Relaxed structures from a DFT study of these cases:
- a 2-atom Sb cluster on α-cristobalite SiO2(101) with 2.4 OSiMe3 and 2.4 OH per nm²
- a single Sb adatom on α-cristobalite SiO2(101) with 2.4 OSiMe3 and 2.4 OH per nm²
- a 3-atom Sb cluster on α-cristobalite SiO2(101) with 2.4 OSiMe3 and 2.4 OH per nm²
- a 4-atom Sb cluster on α-cristobalite SiO2(101) with 2.4 OSiMe3 and 2.4 OH per nm²
- a 5-atom Sb cluster on α-cristobalite SiO2(101) with 2.4 OSiMe3 and 2.4 OH per nm²
- a 6-atom Sb cluster on α-cristobalite SiO2(101) with 2.4 OSiMe3 and 2.4 OH per nm²

They can include metastable forms and reference structures, such as a clean host or a free molecule. Learned potentials proposed many of the starting structures, and made any amorphous part.

A slab (C12H48O64Sb5Si36, net moment 1 μB), relaxed in r2SCAN+rVV10 with the first 40 atoms held:
165
Lattice="12.8567 0 0 -2.0524 12.6918 0 0 0 30.6" pbc="T T F"
H 7.08 2.814 2
H 3.353 5.987 2
H -0.375 9.16 2
H 8.755 12.333 2
H 1.73 0.184 2.474
H 10.859 3.357 2.474
H 7.132 6.53 2.474
H 3.405 9.703 2.474
O 5.86 1.102 3.332
O 2.133 4.275 3.332
O 11.262 7.448 3.332
O 7.535 10.621 3.332
Si 6.589 2.542 3.355
Si 2.862 5.715 3.355
Si -0.866 8.888 3.355
Si 8.264 12.061 3.355
Si 2.254 0.294 3.843
O 9.266 0.518 3.774
Si 11.383 3.467 3.843
O 5.539 3.691 3.774
Si 7.656 6.64 3.843
O 1.812 6.864 3.774
Si 3.929 9.813 3.843
O 10.942 10.037 3.774
O 0 2.816 3.898
O 9.129 5.989 3.898
O 5.402 9.162 3.898
O 1.675 12.335 3.898
Si 5.232 0.017 4.345
O 2.383 1.84 4.29
Si 1.505 3.19 4.345
O 11.512 5.013 4.29
Si 10.634 6.363 4.345
O 7.785 8.186 4.29
Si 6.907 9.536 4.345
O 4.058 11.358 4.29
O 7.806 2.577 4.414
O 4.078 5.75 4.414
O 0.351 8.923 4.414
O 9.48 12.096 4.414
Si 9.104 1.724 4.833
Si 5.377 4.893 4.845
Si 1.648 8.067 4.843
O 10.411 2.671 4.866
O 6.682 5.846 4.866
O 2.956 9.015 4.866
Si 10.778 11.234 4.857
O -0.774 12.19 4.865
O 5.261 0.631 5.839
O 1.548 3.801 5.845
O 10.678 7.004 5.83
O 6.919 10.158 5.845
O 8.88 1.127 6.308
O 5.188 4.296 6.331
O 1.427 7.482 6.328
O 10.595 10.636 6.348
O 9.633 5.055 7.197
Si 4.851 0.181 7.333
O 0.537 1.865 7.288
Si 1.154 3.357 7.348
Si 10.264 6.54 7.32
O 5.869 8.224 7.251
Si 6.506 9.708 7.342
O 2.143 11.395 7.273
O 11.12 0.593 7.613
Si 9.619 1.161 7.737
O 7.394 3.78 7.724
O 3.631 6.921 7.666
Si 5.879 4.326 7.791
Si 2.133 7.508 7.778
O -0.102 10.099 7.802
Si -1.617 10.659 7.836
O 3.745 1.195 7.927
O 0.037 4.359 7.946
O 9.152 7.539 7.928
O 5.407 10.709 7.982
Si 8.896 4.066 8.248
O 6.151 0.248 8.284
Si 12.567 0.883 8.277
O 9.697 2.667 8.33
O 2.44 3.428 8.32
O 11.55 6.572 8.292
Si 5.099 7.224 8.266
O 7.789 9.748 8.314
Si 1.399 10.407 8.323
O 5.918 5.835 8.385
O 2.209 9.008 8.383
O -1.56 12.171 8.414
O 8.77 0.22 8.721
O 5.029 3.371 8.766
O 1.284 6.571 8.771
O 10.354 9.726 8.811
Si 3.662 2.513 8.861
Si -0.072 5.695 8.854
Si 9 8.844 8.882
Si 5.34 12.077 8.852
O 8.951 4.692 9.743
O 12.443 1.507 9.77
O 5.042 7.839 9.766
O 1.441 11.019 9.827
H 12.084 2.395 9.864
H 8.453 5.497 9.913
H 4.63 8.7 9.888
H 1.075 11.898 9.977
O 3.426 2.053 10.383
O -0.291 5.277 10.389
O 8.69 8.363 10.377
O 5.151 11.776 10.418
H 7.772 2.187 10.466
H -0.179 8.346 10.652
H 3.459 5.15 10.811
H 10.966 7.933 10.791
H 6.083 1.908 10.893
H 6.655 6.105 11.037
H 6.347 9.922 11.231
H 9.96 0.433 11.253
C 7.109 1.825 11.255
H 5.007 4.449 11.297
C -0.933 7.895 11.304
H 0.834 3.544 11.457
C 3.961 4.568 11.589
Si 7.556 0.075 11.721
Si 3.197 2.884 11.814
Si -0.415 6.181 11.788
Si 7.924 8.085 11.824
H 8.093 5.575 11.949
C 7.308 6.33 11.884
H 0.982 1.889 12.042
H 1.956 6.844 12.006
C 9.385 0.042 12.097
H 7.229 2.504 12.104
C 6.487 9.242 12.07
C 1.373 2.903 12.155
H -1.013 8.528 12.191
H 5.56 8.68 12.199
Sb -1.259 11.64 12.156
H 10.264 5.163 12.339
H 7.711 11.737 12.329
H 3.937 5.157 12.508
C 1.22 6.365 12.656
C 11.228 5.249 12.844
H 6.691 6.222 12.782
H 3.425 12.08 12.831
H 9.586 0.685 12.96
H 11.599 4.235 13.013
H 1.64 5.43 13.02
H 6.641 9.845 12.966
H 5.131 1.976 13.098
H 9.567 9.377 13.141
C 4.476 12.115 13.126
H 3.708 0.935 13.239
C 4.046 1.973 13.19
H 1.158 3.233 13.175
H 9.949 7.654 13.226
C 9.134 8.375 13.207
H 4.776 11.102 13.396
H 1.072 7.024 13.518
H 11.071 5.713 13.82
Sb 0.616 10.4 13.89
H 6.605 0.052 14.017
H 3.789 2.444 14.144
H 8.601 8.308 14.161
Sb 10.531 12.61 14.602
Sb -1.46 10.183 15.866
Sb 0.23 12.417 15.886

A slab (C12H48O64Sb5Si36, net moment 1 μB), relaxed in PBEsol with the first 40 atoms held:
165
Lattice="12.8567 0 0 -2.0524 12.6918 0 0 0 30.6" pbc="T T F"
H 7.08 2.814 2
H 3.353 5.987 2
H -0.375 9.16 2
H 8.755 12.333 2
H 1.73 0.184 2.474
H 10.859 3.357 2.474
H 7.132 6.53 2.474
H 3.405 9.703 2.474
O 5.86 1.102 3.332
O 2.133 4.275 3.332
O 11.262 7.448 3.332
O 7.535 10.621 3.332
Si 6.589 2.542 3.355
Si 2.862 5.715 3.355
Si -0.866 8.888 3.355
Si 8.264 12.061 3.355
Si 2.254 0.294 3.843
O 9.266 0.518 3.774
Si 11.383 3.467 3.843
O 5.539 3.691 3.774
Si 7.656 6.64 3.843
O 1.812 6.864 3.774
Si 3.929 9.813 3.843
O 10.942 10.037 3.774
O 0 2.816 3.898
O 9.129 5.989 3.898
O 5.402 9.162 3.898
O 1.675 12.335 3.898
Si 5.232 0.017 4.345
O 2.383 1.84 4.29
Si 1.505 3.19 4.345
O 11.512 5.013 4.29
Si 10.634 6.363 4.345
O 7.785 8.186 4.29
Si 6.907 9.536 4.345
O 4.058 11.358 4.29
O 7.806 2.577 4.414
O 4.078 5.75 4.414
O 0.351 8.923 4.414
O 9.48 12.096 4.414
Si 9.105 1.721 4.843
Si 1.649 8.066 4.845
O 10.415 2.673 4.885
Si 5.379 4.889 4.863
O 6.686 5.848 4.882
O 2.96 9.018 4.884
Si 10.782 11.233 4.867
O -0.768 12.193 4.881
O 5.291 0.629 5.85
O 1.542 3.818 5.852
O 10.681 6.975 5.852
O 6.917 10.158 5.858
O 8.867 1.113 6.322
O 1.401 7.46 6.322
O 5.199 4.285 6.359
O 10.607 10.635 6.366
O 0.509 1.902 7.291
O 9.62 5.098 7.334
O 5.899 8.248 7.317
O 2.176 11.428 7.327
Si 4.869 0.224 7.36
Si 1.144 3.39 7.368
Si 10.278 6.58 7.375
Si 6.534 9.736 7.38
O 11.124 0.567 7.607
O 3.657 6.899 7.585
Si 9.63 1.165 7.746
Si 2.163 7.501 7.746
O 7.381 3.743 7.796
Si 5.873 4.338 7.838
O -0.073 10.088 7.806
O 3.772 1.268 7.921
O 9.185 7.629 7.937
Si -1.58 10.69 7.851
O 0.026 4.391 7.994
O 5.421 10.737 8.031
Si 12.566 0.897 8.284
O 9.721 2.672 8.339
Si 8.879 4.066 8.333
O 11.576 6.63 8.344
Si 5.088 7.226 8.282
O 2.28 9.014 8.328
Si 1.425 10.4 8.335
O 6.15 0.277 8.359
O 2.425 3.46 8.356
O 5.932 5.854 8.413
O 7.823 9.819 8.351
O -1.511 12.211 8.412
O 8.788 0.253 8.781
O 1.332 6.593 8.788
Si 3.646 2.548 8.916
O 5.011 3.427 8.861
Si -0.045 5.739 8.905
Si 9.042 8.909 8.925
O 10.402 9.795 8.875
Si 5.357 12.104 8.91
O 12.407 1.512 9.785
H 12.084 2.427 9.844
O 8.906 4.727 9.819
O 4.899 7.817 9.791
H 4.453 8.679 9.848
O 1.318 10.96 9.855
H 2.006 11.531 10.228
O 3.399 2.064 10.42
O 8.761 8.46 10.436
H 8.443 4.25 10.528
O -0.229 5.37 10.469
O 5.159 11.824 10.499
H 8.316 2.148 10.627
H 0.371 8.514 10.706
H 6.557 2.093 10.953
H 11.518 8.198 11.087
H 8.134 12.545 11.124
H 2.571 6.546 11.348
C 7.552 1.872 11.372
C -0.309 8.081 11.457
H 6.385 9.898 11.69
Si 7.793 0.06 11.785
Si 0.137 6.309 11.818
H 0.342 12.171 11.816
H 0.545 1.74 11.886
H 1.065 3.44 11.92
H 7.359 5.967 11.858
H 5.79 8.238 11.889
Si 3.004 1.87 12.022
Si 8.25 8.261 11.999
H 9.132 5.941 12.067
C 7.561 12.462 12.06
C 1.961 6.218 12.204
C 6.541 8.96 12.243
C 1.263 2.441 12.338
H 7.699 2.489 12.274
H 2.062 12.326 12.266
C 3.108 0.055 12.425
C 8.204 6.438 12.385
H -0.201 8.698 12.367
H 2.281 5.205 12.492
H 7.765 11.48 12.511
H 9.995 0.539 12.753
H 4.187 3.925 12.799
H 9.683 10.151 12.8
H 5.255 2.503 12.888
C 4.222 2.851 13.043
H 10.924 5.669 13.053
H 2.183 6.89 13.052
C 9.475 9.12 13.126
C -0.85 5.607 13.235
H 10.432 8.574 13.15
H 6.365 9.154 13.314
C 4.78 12.245 13.301
H 3.768 12.675 13.328
H 1.082 2.477 13.426
H -0.591 4.551 13.409
H 4.689 11.148 13.354
H 8.067 6.277 13.467
H 0.803 12.58 13.488
H 3.986 2.74 14.115
H -0.634 6.163 14.164
H 9.073 9.158 14.153
H 5.313 12.578 14.207
Sb 2.107 9.625 15.531
Sb -0.569 9.442 15.561
Sb -1.833 11.832 15.987
Sb 2.401 12.02 16.7
Sb 2.149 0.809 16.752

A slab (C12H48O64Sb5Si36, net moment 1 μB), relaxed in rev-vdW-DF2 with the first 40 atoms held:
165
Lattice="12.8567 0 0 -2.0524 12.6918 0 0 0 30.6" pbc="T T F"
H 7.08 2.814 2
H 3.353 5.987 2
H -0.375 9.16 2
H 8.755 12.333 2
H 1.73 0.184 2.474
H 10.859 3.357 2.474
H 7.132 6.53 2.474
H 3.405 9.703 2.474
O 5.86 1.102 3.332
O 2.133 4.275 3.332
O 11.262 7.448 3.332
O 7.535 10.621 3.332
Si 6.589 2.542 3.355
Si 2.862 5.715 3.355
Si -0.866 8.888 3.355
Si 8.264 12.061 3.355
Si 2.254 0.294 3.843
O 9.266 0.518 3.774
Si 11.383 3.467 3.843
O 5.539 3.691 3.774
Si 7.656 6.64 3.843
O 1.812 6.864 3.774
Si 3.929 9.813 3.843
O 10.942 10.037 3.774
O 0 2.816 3.898
O 9.129 5.989 3.898
O 5.402 9.162 3.898
O 1.675 12.335 3.898
Si 5.232 0.017 4.345
O 2.383 1.84 4.29
Si 1.505 3.19 4.345
O 11.512 5.013 4.29
Si 10.634 6.363 4.345
O 7.785 8.186 4.29
Si 6.907 9.536 4.345
O 4.058 11.358 4.29
O 7.806 2.577 4.414
O 4.078 5.75 4.414
O 0.351 8.923 4.414
O 9.48 12.096 4.414
Si 9.104 1.719 4.847
O 10.418 2.672 4.894
Si 5.378 4.886 4.869
O 6.688 5.847 4.892
Si 1.648 8.064 4.852
O 2.963 9.017 4.894
Si 10.78 11.229 4.877
O -0.766 12.192 4.891
O 5.29 0.64 5.848
O 10.676 7.004 5.843
O 1.534 3.823 5.854
O 6.913 10.172 5.858
O 8.858 1.096 6.319
O 1.397 7.443 6.326
O 5.191 4.269 6.363
O 10.601 10.622 6.376
Si 4.794 0.252 7.343
O 0.445 1.924 7.296
O 9.553 5.119 7.263
O 5.815 8.275 7.292
O 2.081 11.458 7.295
Si 1.087 3.416 7.365
Si 10.212 6.606 7.351
Si 6.467 9.761 7.369
O 11.088 0.526 7.666
O 3.62 6.855 7.662
Si 9.603 1.163 7.754
O 3.699 1.335 7.841
O 7.357 3.706 7.842
Si 5.855 4.333 7.85
Si 2.135 7.5 7.767
O -0.042 4.439 7.945
O 9.105 7.664 7.885
O -0.114 10.052 7.883
Si -1.616 10.681 7.88
O 5.344 10.784 7.981
Si 12.544 0.896 8.306
O 9.735 2.69 8.303
Si 8.874 4.076 8.303
Si 5.077 7.223 8.292
O 2.287 9.032 8.304
Si 1.403 10.405 8.339
O 6.042 0.3 8.39
O 2.344 3.499 8.393
O 5.957 5.866 8.387
O 11.481 6.655 8.365
O 7.724 9.834 8.39
O -1.514 12.214 8.416
O 8.702 0.296 8.78
O 1.249 6.638 8.807
Si 3.584 2.571 8.899
O 4.95 3.461 8.876
Si -0.123 5.763 8.895
Si 8.959 8.912 8.924
O 10.315 9.814 8.893
Si 5.275 12.132 8.895
O 12.413 1.512 9.815
O 8.965 4.783 9.77
O 4.958 7.809 9.814
H 12.078 2.421 9.901
H 4.506 8.663 9.918
O 1.356 10.991 9.86
H 2.141 11.414 10.242
O 3.349 2.011 10.38
O 8.676 8.404 10.421
H 8.476 4.388 10.508
O -0.3 5.362 10.457
O 5.099 11.828 10.489
H 8.431 2.177 10.658
H 0.272 8.517 10.672
H 6.665 2.1 10.913
H 8.103 12.18 10.911
H 11.416 8.207 11.037
C 7.644 1.869 11.362
H 2.471 6.538 11.362
C -0.416 8.095 11.421
H 7.063 5.956 11.531
H 6.248 9.825 11.479
Si 7.857 0.038 11.741
H 1.012 3.363 11.736
Si 0.03 6.32 11.809
C 7.636 12.354 11.892
Si 3.018 1.904 12.006
Si 8.077 8.17 11.954
H 0.396 12.183 11.952
H 0.552 1.687 12.098
H 8.738 5.768 12.156
C 1.855 6.235 12.223
C 7.805 6.342 12.249
H 5.612 8.323 12.175
C 6.44 9.043 12.227
H 10.2 0.528 12.344
C 1.271 2.482 12.341
H 7.751 2.463 12.285
H -0.322 8.722 12.323
H 2.138 12.406 12.258
C 3.187 0.108 12.486
H 2.168 5.23 12.536
H 7.832 11.482 12.53
H 4.257 4.008 12.568
H 5.281 2.576 12.817
C 4.259 2.966 12.927
H 9.665 9.858 12.877
H 10.788 5.649 12.979
H 2.079 6.926 13.053
C 11.864 5.606 13.204
H 10.24 8.205 13.205
C 9.346 8.842 13.162
H 6.427 9.511 13.224
H 7.405 6.188 13.265
C 4.91 12.275 13.318
H 5.995 0.096 13.416
H 1.154 2.746 13.405
H -0.726 4.554 13.381
H 4.729 11.191 13.376
H 0.971 12.668 13.567
H 4.02 2.98 14.003
H -0.82 6.161 14.14
H 8.911 8.889 14.174
H 5.528 12.559 14.185
Sb -0.581 9.612 15.472
Sb 10.865 11.995 15.553
Sb 2.105 9.954 15.712
Sb 1.817 1.078 16.543
Sb 2.184 12.423 16.817

A slab (C12H48O64Sb5Si36, net moment 1 μB), relaxed in PBEsol with the first 40 atoms held:
165
Lattice="12.8567 0 0 -2.0524 12.6918 0 0 0 30.6" pbc="T T F"
H 7.08 2.814 2
H 3.353 5.987 2
H -0.375 9.16 2
H 8.755 12.333 2
H 1.73 0.184 2.474
H 10.859 3.357 2.474
H 7.132 6.53 2.474
H 3.405 9.703 2.474
O 5.86 1.102 3.332
O 2.133 4.275 3.332
O 11.262 7.448 3.332
O 7.535 10.621 3.332
Si 6.589 2.542 3.355
Si 2.862 5.715 3.355
Si -0.866 8.888 3.355
Si 8.264 12.061 3.355
Si 2.254 0.294 3.843
O 9.266 0.518 3.774
Si 11.383 3.467 3.843
O 5.539 3.691 3.774
Si 7.656 6.64 3.843
O 1.812 6.864 3.774
Si 3.929 9.813 3.843
O 10.942 10.037 3.774
O 0 2.816 3.898
O 9.129 5.989 3.898
O 5.402 9.162 3.898
O 1.675 12.335 3.898
Si 5.232 0.017 4.345
O 2.383 1.84 4.29
Si 1.505 3.19 4.345
O 11.512 5.013 4.29
Si 10.634 6.363 4.345
O 7.785 8.186 4.29
Si 6.907 9.536 4.345
O 4.058 11.358 4.29
O 7.806 2.577 4.414
O 4.078 5.75 4.414
O 0.351 8.923 4.414
O 9.48 12.096 4.414
Si 9.107 1.721 4.848
Si 1.65 8.067 4.85
O 10.417 2.673 4.882
Si 5.38 4.891 4.857
O 6.688 5.847 4.882
O 2.963 9.016 4.883
Si 10.78 11.234 4.867
O -0.768 12.192 4.881
O 10.678 7.001 5.84
O 5.279 0.625 5.853
O 1.517 3.791 5.866
O 6.944 10.155 5.854
O 8.887 1.12 6.333
O 1.411 7.483 6.339
O 5.181 4.297 6.352
O 10.588 10.642 6.367
O 9.69 5.028 7.244
Si 10.296 6.53 7.344
O 5.91 8.201 7.253
O 2.153 11.389 7.284
Si 4.873 0.173 7.358
O 0.555 1.859 7.366
Si 1.169 3.358 7.395
Si 6.54 9.691 7.357
O 3.653 6.915 7.616
O 11.134 0.577 7.652
O 7.415 3.787 7.709
Si 9.626 1.148 7.773
Si 5.894 4.33 7.81
Si 2.158 7.513 7.775
O -0.09 10.08 7.795
Si -1.606 10.651 7.853
O 3.769 1.194 7.96
O 9.165 7.507 7.972
O 5.424 10.685 7.994
O 0.061 4.345 8.063
O 6.168 0.226 8.33
Si 12.575 0.867 8.345
O 2.489 3.447 8.332
Si 8.907 4.058 8.287
O 11.599 6.601 8.3
Si 5.105 7.222 8.27
Si 1.406 10.402 8.341
O 9.702 2.649 8.39
O 5.926 5.834 8.431
O 2.246 9.011 8.4
O 7.814 9.732 8.352
O -1.539 12.153 8.474
O 8.787 0.202 8.775
O 5.076 3.365 8.815
O 1.34 6.574 8.801
O 10.383 9.707 8.844
Si 3.695 2.516 8.899
Si -0.038 5.728 8.918
Si 9.026 8.82 8.926
Si 5.36 12.041 8.894
O 8.923 4.658 9.798
O 4.985 7.851 9.767
H 4.597 8.741 9.837
O 12.439 1.458 9.86
H 12.076 2.356 9.945
O 1.427 10.995 9.857
H 8.476 5.506 9.957
H 0.965 11.835 10.026
O 3.449 2.057 10.425
O 8.742 8.347 10.436
O -0.273 5.426 10.488
O 5.175 11.676 10.455
H 0.022 8.571 10.569
H 7.861 2.115 10.803
H 6.123 1.783 11.02
H 11.171 8.22 10.95
H 3.973 5.072 11.144
C -0.657 8.16 11.334
H 9.972 0.138 11.455
C 7.116 1.673 11.485
H 1.016 3.759 11.498
H 6.951 5.924 11.473
H 6.384 9.864 11.511
H 2.3 6.877 11.561
H 5.358 4.091 11.686
Si -0.128 6.445 11.823
Si 5.478 12.582 11.842
Si 3.289 2.793 11.924
C 4.31 4.353 11.907
Si 8.089 8.085 11.95
H 5.636 8.329 11.996
H 0.957 2.079 12.092
H 8.611 5.607 12.077
C 1.469 3.052 12.21
C 7.735 6.268 12.168
H -0.588 8.83 12.211
C 6.486 9 12.184
C 7.29 12.492 12.294
H 7.132 2.272 12.41
C 1.642 6.569 12.389
H 7.611 11.481 12.583
Sb -1.233 11.788 12.577
H 2.031 5.632 12.811
H 3.35 11.812 12.85
H 4.287 4.865 12.883
H 10.61 5.653 12.868
H 9.535 0.472 13.149
H 9.573 9.716 13.103
H 3.443 0.661 13.196
H 5.021 1.503 13.179
C 3.934 1.648 13.24
H 1.282 3.412 13.236
C 11.672 5.686 13.156
H 7.326 6.128 13.184
H 1.706 7.347 13.17
H 10.245 8.072 13.227
C 9.31 8.651 13.236
H 6.422 9.364 13.222
C 4.405 11.825 13.163
H 11.998 4.653 13.36
H 4.714 10.786 13.352
H 11.755 6.258 14.094
H 4.474 12.382 14.111
H 3.702 2.082 14.229
H 8.852 8.541 14.234
Sb 12.508 0.602 14.668
Sb -0.071 10.382 14.744
Sb 1.89 0.047 16.367
Sb 10.51 10.988 16.369

A slab (C12H48O64Sb5Si36, net moment 1 μB), relaxed in rev-vdW-DF2 with the first 40 atoms held:
165
Lattice="12.8567 0 0 -2.0524 12.6918 0 0 0 30.6" pbc="T T F"
H 7.08 2.814 2
H 3.353 5.987 2
H -0.375 9.16 2
H 8.755 12.333 2
H 1.73 0.184 2.474
H 10.859 3.357 2.474
H 7.132 6.53 2.474
H 3.405 9.703 2.474
O 5.86 1.102 3.332
O 2.133 4.275 3.332
O 11.262 7.448 3.332
O 7.535 10.621 3.332
Si 6.589 2.542 3.355
Si 2.862 5.715 3.355
Si -0.866 8.888 3.355
Si 8.264 12.061 3.355
Si 2.254 0.294 3.843
O 9.266 0.518 3.774
Si 11.383 3.467 3.843
O 5.539 3.691 3.774
Si 7.656 6.64 3.843
O 1.812 6.864 3.774
Si 3.929 9.813 3.843
O 10.942 10.037 3.774
O 0 2.816 3.898
O 9.129 5.989 3.898
O 5.402 9.162 3.898
O 1.675 12.335 3.898
Si 5.232 0.017 4.345
O 2.383 1.84 4.29
Si 1.505 3.19 4.345
O 11.512 5.013 4.29
Si 10.634 6.363 4.345
O 7.785 8.186 4.29
Si 6.907 9.536 4.345
O 4.058 11.358 4.29
O 7.806 2.577 4.414
O 4.078 5.75 4.414
O 0.351 8.923 4.414
O 9.48 12.096 4.414
Si 9.105 1.718 4.853
O 10.418 2.672 4.893
Si 5.378 4.889 4.863
O 6.689 5.847 4.892
Si 1.648 8.065 4.857
O 2.965 9.016 4.893
Si 10.779 11.23 4.876
O -0.767 12.192 4.892
O 10.673 7.016 5.838
O 5.27 0.636 5.85
O 1.527 3.803 5.864
O 6.935 10.164 5.855
O 8.872 1.101 6.331
O 1.407 7.466 6.345
O 5.179 4.277 6.354
O 10.59 10.624 6.376
O 9.631 5.062 7.232
O 0.506 1.877 7.343
Si 10.25 6.565 7.339
O 5.865 8.225 7.265
O 2.115 11.405 7.286
Si 4.83 0.198 7.351
Si 1.129 3.378 7.385
Si 6.493 9.722 7.356
O 11.115 0.527 7.658
O 7.403 3.735 7.742
O 3.638 6.872 7.651
Si 9.617 1.136 7.771
Si 5.889 4.312 7.817
Si 2.146 7.497 7.79
O -0.102 10.047 7.844
O 3.709 1.228 7.917
O 9.114 7.564 7.935
Si -1.613 10.646 7.872
O 0.003 4.382 8.001
O 5.367 10.732 7.958
O 6.112 0.274 8.345
Si 12.56 0.864 8.335
O 9.742 2.656 8.348
Si 8.907 4.049 8.283
O 11.538 6.633 8.323
Si 5.1 7.208 8.281
O 2.42 3.466 8.371
O 5.959 5.833 8.409
O 2.265 9.009 8.391
O 7.754 9.781 8.375
Si 1.407 10.395 8.356
O -1.517 12.166 8.459
O 8.744 0.233 8.787
O 5.028 3.381 8.822
O 1.292 6.588 8.818
Si 3.645 2.526 8.896
Si -0.092 5.737 8.905
Si 8.971 8.854 8.928
O 10.336 9.742 8.871
Si 5.308 12.073 8.888
O 12.416 1.465 9.849
O 8.951 4.643 9.801
O 4.994 7.813 9.794
H 12.007 2.343 9.943
H 4.543 8.668 9.902
O 1.461 10.988 9.878
H 8.451 5.455 9.987
H 1.023 11.837 10.066
O 3.424 2.034 10.42
O 8.673 8.343 10.427
O 5.119 11.701 10.45
O -0.326 5.383 10.467
H -0.074 8.528 10.59
H 7.843 2.155 10.742
H 11.069 8.129 10.869
H 6.104 1.846 10.951
H 3.854 5.112 11.033
H 6.828 5.95 11.333
C -0.786 8.097 11.313
H 9.926 0.168 11.385
C 7.089 1.732 11.424
H 0.968 3.744 11.436
H 6.259 9.83 11.405
H 5.269 4.195 11.601
H 2.2 6.836 11.629
C 4.214 4.423 11.814
Si -0.239 6.388 11.821
Si 5.436 12.637 11.818
Si 3.24 2.827 11.895
Si 7.978 8.079 11.928
H 0.912 2.075 12.035
H 8.417 5.588 12.089
C 7.553 6.266 12.101
C 1.41 3.049 12.163
H 5.533 8.398 12.161
H -0.79 8.759 12.193
C 6.408 9.063 12.175
C 7.26 12.555 12.249
H 7.106 2.348 12.339
C 1.514 6.57 12.448
Sb -1.24 11.766 12.453
H 7.593 11.559 12.571
H 4.173 4.959 12.775
H 10.491 5.486 12.753
H 3.306 11.872 12.82
H 1.901 5.674 12.948
H 9.52 0.57 13.07
C 11.527 5.579 13.107
H 7.05 6.132 13.075
H 9.49 9.647 13.121
H 3.501 0.734 13.213
H 5.015 1.675 13.231
H 1.195 3.414 13.179
H 1.535 7.397 13.178
H 6.442 9.562 13.155
C 4.352 11.915 13.159
C 3.922 1.75 13.258
H 11.895 4.566 13.332
H 10.105 7.987 13.272
C 9.193 8.594 13.252
H 4.665 10.891 13.404
H 11.522 6.153 14.047
H 4.387 12.513 14.082
H 3.635 2.182 14.231
H 8.703 8.504 14.235
Sb 12.474 0.48 14.639
Sb 0.129 10.405 14.571
Sb 1.948 0.025 16.29
Sb 10.681 10.798 16.279
